According to r²SCAN, Pd9Ni6CsS2 (P-3, #147) has an atomic volume of 17 A^3/atom.